Calculated properties

## Cl–Si bond cleavage in adsorbed SiCl on Mo(110), leaving Cl* and Si*
RPBE//rev-vdW-DF2 results
remark: not checked against measurements
reaction energy at infinite separation of the adsorbed species: -0.49 eV

## β-Si₃N₄ (0001) surface with NH₂ and NH densities of 6.0 and 6.0 nm⁻², respectively, reaction Hf-N-H* + SiH2Cl2 → Hf-N-SiH2Cl* + HCl (next cycle's ligand exchange; following N-H* + HfCl4 → N-HfCl3* + HCl and then N-HfCl3* + NH3 → N-HfCl2(NH2)* + HCl and then N-HfCl2(NH2)* + NH3 → N-HfCl(NH2)2* + HCl and then N-HfCl(NH2)2* + NH3 → N-Hf(NH2)3* + HCl; the grafted Hf is bonded to one N and two NH2 of the surface), surface supercell of 1.50 nm²
r2SCAN+rVV10 results
remark: not checked against measurements; other bonds change too
reaction energy with both reactants and products at infinite separation: -0.15 eV
ΔE_rxn from the separated reactants to the adsorbed products, prior to desorption: -1.18 eV
desorption energy E_des (gaseous product): 1.03 eV